Simulation summary

1. bare Ir(111) surface, surface Ir atom (bonded to H and 9 Ir, and to Si of the adsorbate; 0.2 Å above the adsorbate-free surface's top heavy atom) beside reacted SiHMe3 (split into C3H9Si (on Ir) and H (on Ir)), areal coverage of 0.98 per square nanometer: PBEsol ΔSCF on r2SCAN+rVV10 geometries (remark: its lab check passed, but had no case like this; other products may be lower) binding energy E_b of the iridium 4f7/2 level with respect to the Fermi energy after calibration to one experimental line 60.40 eV, binding energy offset of the iridium 4f7/2 photoemission peak from the substrate's own peak -0.41 eV